Q: What does rev-vdW-DF2 give for solid W(C5Me5)(CH2SiMe3)O2 (CH2SiMe3 has SMILES C[Si](C)(C)[CH2-]) (molecular solid crystallizing in Pnma with 4 formula units in the primitive cell)?
A: The mean W-O bond length is 1.755 Å, the mean W-C bond length is 2.389 Å, the smallest intermolecular H–H separation is 2.07 Å, the nearest C–H distance between neighboring molecules is 2.64 Å, the nearest O–H distance between neighboring molecules is 2.53 Å and the nearest W–C distance between neighboring molecules is 4.00 Å.

Task: estimate the rev-vdW-DF2 result for solid W(C5H4tBu)2O (molecular crystal, space group C2/c, 2 formula units per primitive cell, hypothetical packing copied from the Mo analogue).
Answer: mean W-O bond length 1.758 Å, mean W-C bond length 2.378 Å, nearest O–H distance between neighboring molecules 2.37 Å, nearest O–C distance between neighboring molecules 3.11 Å and smallest intermolecular H–H separation 2.25 Å